With r2SCAN+rVV10, we obtain for tetragonal Cs1 Nb19 Sb5 Te4 in P4mm a shear modulus μ of 22 GPa and a Young's modulus of elasticity of 56 GPa.
Calculations on M'-TmTaO4 with DFT-r2SCAN yield a shear modulus μ of 78 GPa.
Calculations on triclinic Ga5V5O20·H2O in P1 with DFT-r2SCAN yield a shear modulus μ of 14 GPa and a Young's modulus of elasticity of 33 GPa.
With DFT-r2SCAN, we obtain for TiRe4N3 in P-6m2 a shear modulus μ of 237 GPa and a Young's modulus of elasticity of 590 GPa.
With DFT-r2SCAN, we obtain for tetragonal Ga1 Ge1 Ru2 in P4/mmm a shear modulus μ of 88 GPa and a Young's modulus of elasticity of 235 GPa.
Calculations on orthorhombic N2 O3 Sc4 in Cmcm with DFT-r2SCAN yield a shear modulus μ of 84 GPa and a Young's modulus of elasticity of 220 GPa.
Calculations on monoclinic Ga1 La2 N3 in C2/c with DFT-r2SCAN yield a shear modulus μ of 64 GPa and a Young's modulus of elasticity of 166 GPa.
With DFT-r2SCAN, we obtain for orthorhombic Al2 Ga8 Mg3 P16 Sn3 in Pmn2_1 a shear modulus μ of 42 GPa and a Young's modulus of elasticity of 107 GPa.
Calculations on orthorhombic K6 S2 Se1 in Immm with DFT-r2SCAN yield a shear modulus μ of 9 GPa and a Young's modulus of elasticity of 24 GPa.
With DFT-PBEsol, we obtain for orthorhombic Re4 S1 V5 in Cmcm a shear modulus μ of 146 GPa and a Young's modulus of elasticity of 374 GPa.
With DFT-r2SCAN, we obtain for monoclinic As1 In1 O6 Si1 in C2 a shear modulus μ of 44 GPa and a Young's modulus of elasticity of 111 GPa.
Calculations on tetragonal S2 Se1 Ta5 in P4mm with r2SCAN+D4 yield a shear modulus μ of 51 GPa and a Young's modulus of elasticity of 126 GPa.
Calculations on cubic Mg1 Se4 Zn3 in P-43m with DFT-r2SCAN yield a shear modulus μ of 26 GPa and a Young's modulus of elasticity of 67 GPa.
With DFT-r2SCAN, we obtain for monoclinic Be4 Mg3 Te7 in C2 a shear modulus μ of 25 GPa and a Young's modulus of elasticity of 64 GPa.
With DFT-r2SCAN, we obtain for cubic Na16 O32 Te1 W7 in P-43m a shear modulus μ of 34 GPa and a Young's modulus of elasticity of 85 GPa.
With DFT-r2SCAN, we obtain for orthorhombic Ge2 S6 Sr7 in Fmm2 a shear modulus μ of 21 GPa and a Young's modulus of elasticity of 52 GPa.